## Li2Sn(OH)6 (space group P2_1/c, No. 14)
r²SCAN + SOC results
spin splitting of the valence band: 0.00 meV
VB spin-splitting coefficient α: 0.00 eV Å
conduction-band spin splitting Δc: 0.00 meV
spin-splitting strength α in the conduction band: 0.00 eV Å

## NpTeI (space group Pmmn, No. 59)
r²SCAN+rVV10 results
net magnetic moment μ: 0.00 Bohr magnetons per atom

## BaPtZnIn (space group R3m, No. 160)
r2SCAN results
elastic shear modulus: 18.3 GPa
elastic modulus: 49.4 GPa
Poisson's ratio (μ): 0.35
volumetric mass density: 7.98 g/cc
bulk modulus −V(∂P/∂V): 53.9 GPa
universal anisotropy index A^U: 1.2

## CaNiAl4 (space group Pmma, No. 51)
r2SCAN results
ε″ (interband, 3 eV): 18
ε″ (interband, 5 eV): 6.5

## K2NaBAs2 (space group C2/m, No. 12)
r2SCAN results
r2SCAN band gap before spin-orbit correction: 1.93 eV

## CuZn2F8 (space group P-1)
r²SCAN+rVV10 shifted to the HSE06 gap results
calculated onset energy in excess of the band gap Eg: 0.05 eV
energy at which direct absorption first reaches 10 per micrometre: 1.68 eV
linear absorption coefficient (direct transitions, 589 nm): 3.8 per μm
η_max of an ideal 0.5 μm thick solar cell (direct transitions only): 29.5 %

## Mg2Ru5SiP2 (space group P4/mbm), 99Ru Mössbauer spectrum
r2SCAN results
average isomer shift relative to Ru metal: -0.50 mm/s

## Ti2RhPtGa2 (space group P-6m2, No. 187)
r2SCAN results
Ga 4s electron count per atom (filled states): 1.2
mean energy of the filled gallium 4s states measured from the Fermi level: -7.41 eV
Ga 4p electron count per atom (filled states): 2.5
mean energy of the filled gallium 4p states measured from the Fermi level: -3.51 eV

## Pd2V2O7 (space group C2/c, No. 15)
HSE06 results
calculated band gap Eg: 2.65 eV

## Mg2CuIn (space group I4/mmm, No. 139)
r2SCAN results
Bader volume averaged over Mg sites: 6.8 Å^3
Bader volume averaged over Cu sites: 25.6 Å^3
Bader volume averaged over In sites: 35.6 Å^3

## RbFePdF6 (space group P312, No. 149)
r²SCAN+U results
net magnetic moment μ: 0.33 Bohr magnetons per atom

## Pd2SbO6 (space group P4_2/mnm, No. 136), 121Sb Mössbauer effect
r2SCAN results
δ(Sb) relative to InSb: 6.10 mm/s
Sb Mössbauer quadrupole coupling constant e²qQ: -2.22 mm/s
Vzz at the Sb nucleus: 5.07 ×10²¹ V/m²
electric field gradient asymmetry η at the antimony nucleus: 0.78

## Zr2Ir4GaSi3 (space group P-4m2)
r2SCAN results
Zr 4d electron count per atom (filled states): 2.9
mean energy of the filled zirconium 4d states measured from the Fermi level: -2.53 eV
Ir 5d electron count per atom (filled states): 8.1
mean energy of the filled iridium 5d states measured from the Fermi level: -3.62 eV
Ga 4s electron count per atom (filled states): 1.1
mean energy of the filled gallium 4s states measured from the Fermi level: -7.80 eV

## Mn2Si2O7 (space group Cmcm, No. 63)
HSE06 results
calculated Eg^dir: 3.21 eV

## La2Os2Cl (space group P6_3/mmc, No. 194)
r²SCAN+rVV10 results
⟨q_Bader⟩(La): 1.53 e
⟨q_Bader⟩(Os): -1.09 e
⟨q_Bader⟩(Cl): -0.87 e

## TiMnFe2 (space group P4/mmm)
r2SCAN results
average interband ε₂ between 800 and 2500 nm: 31